{"compound": "Na8GdGa6Ge5O24(CH4)(BH4)", "space_group": "P2", "method": "hybrid DFT (HSE06)", "computed smallest direct band-gap energy Eg,dir [eV]": 4.67}
{"compound": "ThAl2", "space_group": "No. 191", "method": "DFT (r2SCAN)", "bulk modulus B [GPa]": 91}
{"compound": "GaZr2O4(AsO4)", "space_group": "No. 82", "method": "hybrid DFT (HSE06)", "computed smallest direct band-gap energy Eg,dir [eV]": 5.43}
{"compound": "Li23Zr12N23", "space_group": "No. 146", "method": "DFT (r2SCAN)", "rigidity modulus [GPa]": 110, "Young's modulus of elasticity [GPa]": 259}
{"compound": "BiW2Se3SBr2Cl", "space_group": "P1", "method": "hybrid DFT (HSE06)", "computed smallest direct band-gap energy Eg,dir [eV]": 1.04}
{"compound": "Zr2Cd3(01-12) surface", "space_group": "No. 166", "method": "DFT-PBEsol", "work function Φ [eV]": 4.12}
{"compound": "Pb6S5(131) surface", "space_group": "No. 12", "method": "r²SCAN+rVV10", "γ_surf [J/m²]": 0.34}
{"compound": "Na2PtCuAl4Ge2", "space_group": "I4/mmm", "method": "r²SCAN, quasi-harmonic to first order", "average linear CTE at 300 K (r2SCAN) [×10⁻⁶ K⁻¹]": 18.4, "thermodynamic Gruneisen parameter γth at T = 300 K from the r2SCAN meta-GGA": 1.40, "constant-volume thermal pressure coefficient at 300 K from the r2SCAN functional [MPa/K]": 2.99}
{"compound": "Ni3B4(101) surface", "space_group": "No. 71", "system": "treated as non-magnetic", "method": "DFT-PBEsol", "γ_surf [J/m²]": 1.37}
{"compound": "AlSiS3", "space_group": "R-3", "method": "optB86b-vdW", "volume per atom [Å3/atom]": 19.3}
{"compound": "C11b NbSi2", "method": "DFT (r2SCAN)", "ρ_calc [g/cc]": 5.63, "decomposition energy (negative if stable) [meV per atom]": 116, "E_coh per atom [eV atom⁻¹]": 5.66, "DOS at EF [per eV per atom]": 0.28, "measured": "NbSi2 (P6222): density 5.659 g/cm³ (X-ray)"}
{"compound": "Mo2ReSi6", "space_group": "No. 139", "method": "DFT (r2SCAN)", "ρ_calc [g/cc]": 7.62, "decomposition energy (negative if stable) [meV per atom]": 58, "E_coh per atom [eV atom⁻¹]": 5.59, "DOS at EF [per eV per atom]": 0.25}
{"compound": "Cu3Cd2Ga", "space_group": "No. 194", "method": "DFT (r2SCAN)", "r²SCAN ΔE_ads(H) [eV]": -0.27}
{"compound": "Cd3SiO4F2", "space_group": "Cmc21", "system": "Br on O's site", "method": "a hydrogen-like model (on r²SCAN's band mass)", "remark": "a hydrogen-like estimate", "distance of the deepest charge transition level from the closer band edge, calculated with HSE06 [eV]": 0.04, "HSE06 depth of the Br donor level below the CBM [eV]": 0.04}
{"compound": "Sc11Ti13N22", "space_group": "No. 12", "method": "DFT (r2SCAN)", "magnetic moment [μB per atom]": 0.00}
{"compound": "Ti2TaN3", "space_group": "No. 194", "method": "DFT (r2SCAN)", "ρ_calc [g/cc]": 8.95, "decomposition energy (negative if stable) [meV per atom]": 17, "E_coh per atom [eV atom⁻¹]": 7.01, "DOS at EF [per eV per atom]": 0.32}